Simulation summary

With DFT-PBEsol, we obtain for a homoepitaxial Cu adatom at a close-packed step of Cu(100), Ta solute atoms sitting in every other site of the step edge (remark: the same calculation in r2SCAN+rVV10 missed its lab check on barriers; the added element's arrangement is assumed) a migration barrier on the upper terrace, by hopping of 0.684 eV, an E_a for hopping along the step foot of 0.260 eV, a downhill hopping barrier across the step, from the upper edge of 0.677 eV, an excess energy of the hop-down transition state over the terrace-hop transition state of -0.258 eV, a step-descent barrier by exchange, from the upper step edge of 0.175 eV and an ES barrier for descent by exchange, E_saddle(step) − E_saddle(terrace) of -0.760 eV.
Calculations on a single ruthenium adatom at a B step with a triangular microfacet on Ru(0001), with In in every third edge site with DFT-PBEsol (remark: the same calculation in r2SCAN+rVV10 missed its lab check on barriers; the adatom is metastable, as it's lower once it enters or rearranges the surface; functionals disagree on its spin; the added element's arrangement is assumed) yield a migration barrier on the upper terrace, by hopping of 0.879 eV, an E_a for hopping along the step foot of 1.197 eV, a downhill hopping barrier across the step, from the upper edge of 0.910 eV, an excess energy of the hop-down transition state over the terrace-hop transition state of 0.375 eV, a step-descent barrier by exchange, from the upper step edge of 0.294 eV and an ES barrier for descent by exchange, E_saddle(step) − E_saddle(terrace) of -0.241 eV.
With DFT-PBEsol, we obtain for one adsorbed tungsten atom at a step with a triangular microfacet (B type) on the (111) surface of rhodium (remark: the same calculation in r2SCAN+rVV10 missed its lab check on barriers; the adatom is metastable, as it's lower once it enters or rearranges the surface) a migration barrier on the upper terrace, by hopping of 0.449 eV, an E_a for hopping along the step foot of 0.655 eV, a downhill hopping barrier across the step, from the upper edge of 0.950 eV, an excess energy of the hop-down transition state over the terrace-hop transition state of 0.991 eV, a step-descent barrier by exchange, from the upper step edge of 0.062 eV and an ES barrier for descent by exchange, E_saddle(step) − E_saddle(terrace) of 0.102 eV.
Calculations on a single Rh adatom at a close-packed step of Mo(110) with r2SCAN+rVV10 (remark: this method missed its lab check on barriers; the slab's magnetism may be an artefact) yield a migration barrier on the upper terrace, by hopping of 0.730 eV, an E_a for hopping along the step foot of 0.519 eV, a downhill hopping barrier across the step, from the upper edge of 1.154 eV, an excess energy of the hop-down transition state over the terrace-hop transition state of 0.721 eV, a step-descent barrier by exchange, from the upper step edge of 1.029 eV and an ES barrier for descent by exchange, E_saddle(step) − E_saddle(terrace) of 0.595 eV.
Calculations on a stepped W(110) surface with a single Ag adatom at a close-packed step with r2SCAN+rVV10 (remark: this method missed its lab check on barriers; the slab's magnetism may be an artefact) yield a migration barrier on the upper terrace, by hopping of 0.201 eV, an E_a for hopping along the step foot of 0.235 eV and an excess energy of the hop-down transition state over the terrace-hop transition state of 0.248 eV.
Calculations on a lone Rh adatom at a square-microfaceted A step on Ir(111) with r2SCAN+rVV10 (remark: this method missed its lab check on barriers) yield a migration barrier on the upper terrace, by hopping of 0.211 eV, an E_a for hopping along the step foot of 0.983 eV, a downhill hopping barrier across the step, from the upper edge of 0.544 eV, an excess energy of the hop-down transition state over the terrace-hop transition state of 0.077 eV, a step-descent barrier by exchange, from the upper step edge of 0.752 eV and an ES barrier for descent by exchange, E_saddle(step) − E_saddle(terrace) of 0.284 eV.